Computed values

* a-InGaZnO4 (low density, 4.75 g/cc), O atom (neighbours Ga at 1.86 Å (which has 4 O), Ga at 1.92 Å (4 O), In at 2.10 Å (5 O); 2.63 Å from the defect) at an O vacancy holding one H (charge +1; as H on metal; the missing O was bonded to 1 In, 2 Ga and 1 Zn; nearest metals Ga at 1.9 Å, Ga at 2.2 Å, In at 2.3 Å, Zn at 2.5 Å and Ga at 3.0 Å): DFT (r2SCAN) (remark: not checked against measurements; a learned potential made the glass; without the cell's charged background, about 0.2 eV higher per unit of positive charge; with the core hole its sign may differ) O 1s binding energy shift without final-state effects, relative to the O average in the defect-free film 0.44 eV, initial-state ΔBE(O 1s) vs. the same atom without the defect 0.56 eV
* amorphous InZnO_x (In/Zn = 2/1), O atom (bonded to 2 In and 2 Zn; 3.39 Å from the defect) at an O vacancy holding two H (charge 0; as two H on metals; the missing O was bonded to 2 In and 2 Zn; nearest metals In at 2.1 Å, Zn at 2.2 Å, Zn at 2.3 Å, In at 2.3 Å and Zn at 3.3 Å): DFT (r2SCAN) (remark: not checked against measurements; a learned potential made the glass; with the core hole its sign may differ) O 1s binding energy shift without final-state effects, relative to the O average in the defect-free film -0.29 eV, initial-state ΔBE(O 1s) vs. the same atom without the defect 0.08 eV
* amorphous In-Ga-Zn-O (In:Ga:Zn = 1:3:2), O atom (bonded to 1 In, 1 Ga and 2 Zn; 2.59 Å from the defect) at an O vacancy holding one H (charge +1; as H on metal; the missing O was bonded to 1 In and 2 Ga; nearest metals Ga at 1.9 Å, Ga at 1.9 Å, In at 2.7 Å, Zn at 3.4 Å and In at 3.5 Å): DFT (r2SCAN) (remark: not checked against measurements; a learned potential made the glass; without the cell's charged background, about 0.2 eV higher per unit of positive charge; with the core hole its sign may differ) O 1s binding energy shift without final-state effects, relative to the O average in the defect-free film 0.85 eV, initial-state ΔBE(O 1s) vs. the same atom without the defect 0.29 eV
* amorphous In-Ga-Zn-O (In:Ga:Zn = 4:1:1), O atom (neighbours Ga at 1.89 Å (which has 4 O), Zn at 2.08 Å (4 O), In at 2.14 Å (6 O), In at 2.40 Å (6 O)), pristine, quenched model 3: DFT (r2SCAN) (remark: not checked against measurements; a learned potential made the glass) O 1s binding energy shift without final-state effects, relative to the O average in the defect-free film 0.90 eV
* In2O3 with an amorphous structure, O atom (bonded to 4 In; 3.20 Å from the defect) at an O vacancy (charge +2; the missing O was bonded to 4 In; nearest metals In at 2.2 Å, In at 2.5 Å, In at 2.9 Å, In at 3.0 Å and In at 3.6 Å): DFT (r2SCAN) (remark: not checked against measurements; a learned potential made the glass; without the cell's charged background, about 0.2 eV higher per unit of positive charge; with the core hole its sign may differ) O 1s binding energy shift without final-state effects, relative to the O average in the defect-free film 0.88 eV, initial-state ΔBE(O 1s) vs. the same atom without the defect 0.34 eV
* amorphous In-Ga-Zn oxide (In:Ga:Zn = 1:1:2), O atom (bonded to 2 In and 1 Zn; 2.99 Å from the defect) at interstitial H (charge -1; as H on metal; nearest metals In at 1.8 Å, In at 2.0 Å, In at 2.9 Å, Zn at 3.0 Å and Zn at 3.0 Å): DFT (r2SCAN) (remark: not checked against measurements; a learned potential made the glass; usually not the lowest form at this charge; includes a lasting rearrangement of the glass; without the cell's charged background, about 0.2 eV higher per unit of positive charge; with the core hole its sign may differ) O 1s binding energy shift without final-state effects, relative to the O average in the defect-free film -0.59 eV, initial-state ΔBE(O 1s) vs. the same atom without the defect -0.18 eV
* amorphous GaZnO_x (Ga/Zn = 2/1), O atom (bonded to 2 Ga and 2 Zn; 3.87 Å from the defect) at an O vacancy holding one H (charge +1; as H on metal; the missing O was bonded to 3 Ga; nearest metals Ga at 1.8 Å, Ga at 2.0 Å, Ga at 2.3 Å, Zn at 3.2 Å and Ga at 3.3 Å): DFT (r2SCAN) (remark: not checked against measurements; a learned potential made the glass; without the cell's charged background, about 0.2 eV higher per unit of positive charge; with the core hole its sign may differ) O 1s binding energy shift without final-state effects, relative to the O average in the defect-free film -0.13 eV, initial-state ΔBE(O 1s) vs. the same atom without the defect 0.01 eV
* amorphous In-Ga-Zn-O (In:Ga:Zn = 10:1:1), O atom (bonded to 3 In and 1 Ga; 3.90 Å from the defect) at an O vacancy holding two H (charge +2; as one H on metal and a hydroxyl; the missing O was bonded to 3 In and 1 Zn; nearest metals In at 1.9 Å, In at 2.3 Å, Zn at 2.6 Å, In at 2.8 Å and In at 3.4 Å): DFT (r2SCAN) (remark: not checked against measurements; a learned potential made the glass; without the cell's charged background, about 0.2 eV higher per unit of positive charge; with the core hole its sign may differ) O 1s binding energy shift without final-state effects, relative to the O average in the defect-free film 0.09 eV, initial-state ΔBE(O 1s) vs. the same atom without the defect -0.07 eV
* amorphous In-Ga-Zn oxide (In:Ga:Zn = 2:3:1), O atom (bonded to 3 In; 3.46 Å from the defect) at interstitial H (charge +1; as a hydroxyl; nearest metals Ga at 2.4 Å, In at 2.6 Å, In at 2.9 Å, Zn at 3.0 Å and Ga at 3.1 Å): DFT (r2SCAN) (remark: not checked against measurements; a learned potential made the glass; includes a lasting rearrangement of the glass; without the cell's charged background, about 0.2 eV higher per unit of positive charge; with the core hole its sign may differ) O 1s binding energy shift without final-state effects, relative to the O average in the defect-free film 0.00 eV, initial-state ΔBE(O 1s) vs. the same atom without the defect 0.09 eV
* amorphous In-Ga-Zn-O (In:Ga:Zn = 3:1:2), O atom (bonded to 1 In, 1 Ga and 2 Zn; 3.29 Å from the defect) at an O vacancy holding one H (charge -1; as H on metal; the missing O was bonded to 2 In and 2 Zn; nearest metals In at 1.3 Å, In at 1.7 Å, In at 2.8 Å, Zn at 3.8 Å and Ga at 3.8 Å): DFT (r2SCAN) (remark: not checked against measurements; a learned potential made the glass; metals trap two of the electrons, and in HSE06 such forms are almost never as stable as charge +1; without the cell's charged background, about 0.2 eV higher per unit of positive charge; with the core hole its sign may differ) O 1s binding energy shift without final-state effects, relative to the O average in the defect-free film 0.21 eV, initial-state ΔBE(O 1s) vs. the same atom without the defect 0.10 eV
* amorphous InGaO_x (In/Ga = 3/1), O atom (bonded to 2 In and 1 Ga; 3.54 Å from the defect) at interstitial H (charge -1; as a hydroxyl; nearest metals Ga at 2.4 Å, Ga at 2.5 Å, In at 2.7 Å, Ga at 2.8 Å and In at 3.0 Å): DFT (r2SCAN) (remark: not checked against measurements; a learned potential made the glass; it may ionize in a larger cell; metals trap two of the electrons, and in HSE06 such forms are almost never as stable as charge +1; includes a lasting rearrangement of the glass; without the cell's charged background, about 0.2 eV higher per unit of positive charge; with the core hole its sign may differ) O 1s binding energy shift without final-state effects, relative to the O average in the defect-free film -0.49 eV, initial-state ΔBE(O 1s) vs. the same atom without the defect -0.16 eV
* amorphous In-Ga-Zn-O (In:Ga:Zn = 4:2:3), O atom (bonded to 2 Ga and 1 Zn; 2.87 Å from the defect) at an O vacancy holding one H (charge +1; as H on metal; the missing O was bonded to 2 In and 1 Ga; nearest metals Ga at 1.6 Å, In at 2.1 Å, In at 2.9 Å, In at 3.1 Å and Ga at 3.2 Å): DFT (r2SCAN) (remark: not checked against measurements; a learned potential made the glass; without the cell's charged background, about 0.2 eV higher per unit of positive charge; with the core hole its sign may differ) O 1s binding energy shift without final-state effects, relative to the O average in the defect-free film -0.13 eV, initial-state ΔBE(O 1s) vs. the same atom without the defect -0.01 eV
* Ga2O3 with an amorphous structure, O atom (bonded to 3 Ga; 3.55 Å from the defect) (the lower in shift of 2 such) at interstitial H (charge +1; as a hydroxyl; nearest metals Ga at 2.4 Å, Ga at 2.5 Å, Ga at 2.6 Å, Ga at 2.6 Å and Ga at 2.7 Å): DFT (r2SCAN) (remark: not checked against measurements; a learned potential made the glass; without the cell's charged background, about 0.2 eV higher per unit of positive charge; with the core hole its sign may differ) O 1s binding energy shift without final-state effects, relative to the O average in the defect-free film -0.07 eV, initial-state ΔBE(O 1s) vs. the same atom without the defect 0.22 eV
* amorphous In-Ga-Zn-O (In:Ga:Zn = 2:1:1), O atom (neighbours Ga at 1.84 Å (which has 4 O), Zn at 1.92 Å (4 O), In at 2.17 Å (6 O), In at 2.59 Å (5 O); 2.63 Å from the defect) at an O vacancy (charge 0; the missing O was bonded to 2 In and 1 Ga; nearest metals In at 1.6 Å, In at 1.8 Å, In at 2.7 Å, Ga at 2.8 Å and Ga at 3.4 Å): DFT (r2SCAN) (remark: not checked against measurements; a learned potential made the glass; with the core hole its sign may differ) O 1s binding energy shift without final-state effects, relative to the O average in the defect-free film 0.39 eV, initial-state ΔBE(O 1s) vs. the same atom without the defect 0.61 eV
* amorphous In-Ga-Zn-O (In:Ga:Zn = 2:1:2), O atom (bonded to 2 In, 1 Ga and 1 Zn; 2.73 Å from the defect) at interstitial H (charge -1; as H on metal; nearest metals In at 1.8 Å, In at 2.0 Å, In at 3.0 Å, Ga at 3.0 Å and Zn at 3.2 Å): DFT (r2SCAN) (remark: not checked against measurements; a learned potential made the glass; usually not the lowest form at this charge; without the cell's charged background, about 0.2 eV higher per unit of positive charge; with the core hole its sign may differ) O 1s binding energy shift without final-state effects, relative to the O average in the defect-free film 0.37 eV, initial-state ΔBE(O 1s) vs. the same atom without the defect -0.15 eV
* amorphous InZnO_x (In/Zn = 1/1), O atom (bonded to 3 In and 1 Zn; 2.37 Å from the defect) at an O vacancy holding one H (charge -1; as H on metal; the missing O was bonded to 3 In and 1 Zn; nearest metals In at 1.7 Å, In at 2.3 Å, In at 2.5 Å, In at 2.5 Å and Zn at 3.5 Å): DFT (r2SCAN) (remark: not checked against measurements; a learned potential made the glass; it may ionize in a larger cell; metals trap two of the electrons, and in HSE06 such forms are almost never as stable as charge +1; without the cell's charged background, about 0.2 eV higher per unit of positive charge; with the core hole its sign may differ) O 1s binding energy shift without final-state effects, relative to the O average in the defect-free film -0.08 eV, initial-state ΔBE(O 1s) vs. the same atom without the defect -0.01 eV
* amorphous In-Ga-Zn-O (In:Ga:Zn = 1:3:6), O atom (bonded to 1 In, 1 Ga and 1 Zn; 3.62 Å from the defect) at interstitial H (charge -1; as H on metal; nearest metals Ga at 1.6 Å, Ga at 2.3 Å, Zn at 2.6 Å, Zn at 3.1 Å and Zn at 3.3 Å): DFT (r2SCAN) (remark: not checked against measurements; a learned potential made the glass; usually not the lowest form at this charge; without the cell's charged background, about 0.2 eV higher per unit of positive charge; with the core hole its sign may differ) O 1s binding energy shift without final-state effects, relative to the O average in the defect-free film -0.31 eV, initial-state ΔBE(O 1s) vs. the same atom without the defect 0.03 eV
* amorphous In-Ga-Zn-O (In:Ga:Zn = 5:1:3), O atom (bonded to 3 In and 1 Zn; 3.40 Å from the defect) at an O vacancy (charge +2; the missing O was bonded to 3 In; nearest metals In at 2.3 Å, In at 2.6 Å, In at 2.6 Å, Zn at 2.9 Å and In at 2.9 Å): DFT (r2SCAN) (remark: not checked against measurements; a learned potential made the glass; without the cell's charged background, about 0.2 eV higher per unit of positive charge; with the core hole its sign may differ) O 1s binding energy shift without final-state effects, relative to the O average in the defect-free film 0.05 eV, initial-state ΔBE(O 1s) vs. the same atom without the defect 0.08 eV
* amorphous In-Zn oxide (In:Zn = 1:2), O atom (bonded to 1 In and 3 Zn; 3.74 Å from the defect) at an O vacancy holding one H (charge +1; as H on metal; the missing O was bonded to 1 In and 2 Zn; nearest metals Zn at 1.9 Å, In at 2.0 Å, Zn at 2.0 Å, In at 3.2 Å and Zn at 3.3 Å): DFT (r2SCAN) (remark: not checked against measurements; a learned potential made the glass; without the cell's charged background, about 0.2 eV higher per unit of positive charge; with the core hole its sign may differ) O 1s binding energy shift without final-state effects, relative to the O average in the defect-free film 0.01 eV, initial-state ΔBE(O 1s) vs. the same atom without the defect 0.09 eV
* amorphous In-Ga-Zn oxide (In:Ga:Zn = 1:2:1), O atom (bonded to 2 Ga and 1 Zn; 2.74 Å from the defect) at an O vacancy (charge +2; the missing O was bonded to 1 In and 2 Ga; nearest metals Ga at 2.1 Å, In at 2.4 Å, Ga at 2.5 Å, Ga at 3.2 Å and Ga at 3.4 Å): DFT (r2SCAN) (remark: not checked against measurements; a learned potential made the glass; without the cell's charged background, about 0.2 eV higher per unit of positive charge; with the core hole its sign may differ) O 1s binding energy shift without final-state effects, relative to the O average in the defect-free film 0.15 eV, initial-state ΔBE(O 1s) vs. the same atom without the defect 0.32 eV
* amorphous Ga-Zn oxide (Ga:Zn = 1:2), O atom (bonded to 1 Ga and 2 Zn; 2.68 Å from the defect) at interstitial H (charge -1; as H on metal; nearest metals Zn at 1.6 Å, Zn at 1.8 Å, Ga at 2.8 Å, Ga at 2.9 Å and Ga at 3.1 Å): DFT (r2SCAN) (remark: not checked against measurements; a learned potential made the glass; usually not the lowest form at this charge; without the cell's charged background, about 0.2 eV higher per unit of positive charge; with the core hole its sign may differ) O 1s binding energy shift without final-state effects, relative to the O average in the defect-free film -0.27 eV, initial-state ΔBE(O 1s) vs. the same atom without the defect -0.16 eV
* amorphous InGaO_x (In/Ga = 1/1), O atom (bonded to 3 In and 1 Ga; 3.75 Å from the defect) at interstitial H (charge -1; as a hydroxyl; nearest metals Ga at 2.4 Å, In at 2.6 Å, Ga at 2.9 Å, Ga at 3.0 Å and Ga at 3.1 Å): DFT (r2SCAN) (remark: not checked against measurements; a learned potential made the glass; metals trap two of the electrons, and in HSE06 such forms are almost never as stable as charge +1; includes a lasting rearrangement of the glass; without the cell's charged background, about 0.2 eV higher per unit of positive charge; with the core hole its sign may differ) O 1s binding energy shift without final-state effects, relative to the O average in the defect-free film 0.04 eV, initial-state ΔBE(O 1s) vs. the same atom without the defect -0.15 eV
* amorphous InZnO_x (In/Zn = 1/5), O atom (bonded to 4 Zn; 3.28 Å from the defect) at an O vacancy holding one H (charge +1; as H on metal; the missing O was bonded to 1 In and 4 Zn; nearest metals Zn at 1.8 Å, Zn at 2.2 Å, In at 2.2 Å, Zn at 2.6 Å and Zn at 2.7 Å): DFT (r2SCAN) (remark: not checked against measurements; a learned potential made the glass; without the cell's charged background, about 0.2 eV higher per unit of positive charge; with the core hole its sign may differ) O 1s binding energy shift without final-state effects, relative to the O average in the defect-free film -0.33 eV, initial-state ΔBE(O 1s) vs. the same atom without the defect -0.18 eV
* amorphous GaZnO_x (Ga/Zn = 5/1), O atom (bonded to 3 Ga; 2.55 Å from the defect) at interstitial H (charge -1; as H on metal; nearest metals Ga at 1.6 Å, Ga at 2.5 Å, Ga at 2.8 Å, Ga at 3.0 Å and Ga at 3.3 Å): DFT (r2SCAN) (remark: not checked against measurements; a learned potential made the glass; usually not the lowest form at this charge; without the cell's charged background, about 0.2 eV higher per unit of positive charge; with the core hole its sign may differ) O 1s binding energy shift without final-state effects, relative to the O average in the defect-free film -0.14 eV, initial-state ΔBE(O 1s) vs. the same atom without the defect 0.08 eV
* amorphous InGaO_x (In/Ga = 1/5), O atom (bonded to 3 Ga; 2.86 Å from the defect) at an O vacancy holding one H (charge +1; as H on metal; the missing O was bonded to 3 Ga; nearest metals Ga at 1.8 Å, Ga at 1.8 Å, Ga at 2.2 Å, Ga at 3.5 Å and Ga at 3.9 Å): DFT (r2SCAN) (remark: not checked against measurements; a learned potential made the glass; without the cell's charged background, about 0.2 eV higher per unit of positive charge; with the core hole its sign may differ) O 1s binding energy shift without final-state effects, relative to the O average in the defect-free film -0.14 eV, initial-state ΔBE(O 1s) vs. the same atom without the defect 0.17 eV
* amorphous In-Ga-Zn-O (In:Ga:Zn = 3:1:1), O atom (bonded to 1 In and 2 Ga; 2.95 Å from the defect) at an O vacancy (charge 0; the missing O was bonded to 2 In, 1 Ga and 1 Zn; nearest metals In at 1.4 Å, Ga at 1.7 Å, Zn at 2.5 Å, In at 2.5 Å and In at 3.7 Å): DFT (r2SCAN) (remark: not checked against measurements; a learned potential made the glass; with the core hole its sign may differ) O 1s binding energy shift without final-state effects, relative to the O average in the defect-free film 0.16 eV, initial-state ΔBE(O 1s) vs. the same atom without the defect -0.02 eV
* amorphous GaZnO_x (Ga/Zn = 1/1), O atom (bonded to 3 Ga; 2.71 Å from the defect) at an O vacancy (charge 0; the missing O was bonded to 3 Ga; nearest metals Ga at 1.5 Å, Ga at 1.7 Å, Ga at 2.7 Å, Zn at 3.1 Å and Zn at 3.2 Å): DFT (r2SCAN) (remark: not checked against measurements; a learned potential made the glass; with the core hole its sign may differ) O 1s binding energy shift without final-state effects, relative to the O average in the defect-free film -0.46 eV, initial-state ΔBE(O 1s) vs. the same atom without the defect -0.19 eV
* amorphous In-Ga-Zn-O (In:Ga:Zn = 1:1:4), O atom (neighbours Ga at 1.87 Å (which has 4 O), Zn at 1.95 Å (4 O), Zn at 2.03 Å (5 O), Zn at 2.20 Å (5 O); 3.74 Å from the defect) at an O vacancy (charge +2; the missing O was bonded to 1 In, 1 Ga and 1 Zn; nearest metals Ga at 1.9 Å, In at 2.1 Å, Zn at 2.3 Å, Zn at 3.2 Å and Zn at 3.3 Å): DFT (r2SCAN) (remark: not checked against measurements; a learned potential made the glass; includes a lasting rearrangement of the glass; without the cell's charged background, about 0.2 eV higher per unit of positive charge; with the core hole its sign may differ) O 1s binding energy shift without final-state effects, relative to the O average in the defect-free film 0.66 eV, initial-state ΔBE(O 1s) vs. the same atom without the defect 0.88 eV